Compound  Symmetry  experiment  Method  Result
AgYBaSe3  Cmcm  -  GGA-PBEsol  Voigt–Reuss–Hill shear modulus 25.29 GPa; Young's modulus (Voigt–Reuss–Hill average) 64.78 GPa; polycrystalline Poisson's ratio ν (Hill average) 0.281; polycrystalline P-wave velocity 3.690 km/s; polycrystalline transverse sound velocity 2.037 km/s
Ni2P  P-62m  band gap = 0 eV (metallic, no gap)  DFT-LDA  calculated band gap 0.00 eV